Computed values

PbMgS$_{2}$ (P3m1) by PBEsol → calculated bandgap energy 1.1 eV